r2SCAN run on monoclinic FeNi2 (001) surface in C2/m, no. 12, terminated by a half-occupied layer of Ni over Fe finished: local magnetic moment of the topmost Ni atoms = 0.83 μB, local magnetic moment of the topmost Fe atoms = 3.25 μB
r2SCAN run on tetragonal EuPd2P2 (101) surface in I4/mmm, no. 139, terminated by a half-occupied layer of Eu over Pd finished: local magnetic moment of the topmost Eu atoms = 6.85 μB
r²SCAN+rVV10 run on triclinic C9H10CeNO12 (010) surface in P-1, no. 2, terminated by a half-occupied layer of H over H finished: local magnetic moment of the topmost Ce atoms = 0.94 μB
r²SCAN+rVV10 run on triclinic AgSb2F12 (100) surface in P-1, no. 2, terminated by F over 2 F finished: local magnetic moment of the topmost Ag atoms = 0.60 μB
r2SCAN run on LaMnSi in P4/nmm, (001) surface, ending in La over Si finished: local magnetic moment of the topmost Mn atoms = 3.56 μB
r2SCAN run on CaCr2P2 in I4/mmm, (101) surface, ending in P over Cr finished: local magnetic moment of the topmost Cr atoms = 3.05 μB
r2SCAN run on hexagonal Ba5Ru2O10 (10-10) surface in P63/mmc, no. 194, terminated by a half-occupied layer of Ba4O2 over 2 O finished: local magnetic moment of the topmost Ru atoms = 1.40 μB
r2SCAN run on orthorhombic CaCuO2 (111) surface in Cmmm, no. 65, terminated by a half-occupied layer of O over O and CaCu finished: local magnetic moment of the topmost Cu atoms = 0.05 μB